Formula  Case  Theory  Remark  Result
gas-phase dissociation In(OEt) → In + OEt  -  r2SCAN-D4//ωB97X-D3(BJ)  not checked against measurements; a structure keeps a stray imaginary mode  bond dissociation energy at 0 K 3.26 eV
one Al atom on free-standing monolayer 1H-MoS2 with one S vacancy in the top face, under 6% biaxial tensile strain  where it lands from above, in a periodic sheet of 80 atoms  r2SCAN+rVV10  -  top filled electronic level, measured from the vacuum level on the side where the atom sits -5.68 eV; lowest unoccupied level relative to vacuum on the atom side -5.57 eV
α-cristobalite SiO2(101) with 4.9 F per nm²  etch step (*O)SiF3 + H2O(g) → *OH + SiF3(OH)(g) (H2O breaking the last Si-O back bond; once the site has reacted with 2 HF), 1.63 nm² cell  HSE06-D3(BJ)//r2SCAN+rVV10 with a ωB97M-V cluster correction  r2SCAN+rVV10 missed its lab check on barriers  activation energy Ea with respect to the adsorbed reactant state 1.42 eV; ETS (relative to separated reactants) 0.90 eV; reverse activation energy relative to the adsorbed products 1.26 eV
SiH4 adsorbed on β-Si3N4(0001) with 6.0 Si-H and 6.0 NH per nm²  coverage 0.67 per nm², intact  ωB97M-V//r2SCAN+rVV10  not checked against measurements  adsorption energy (negative if bound) -0.27 eV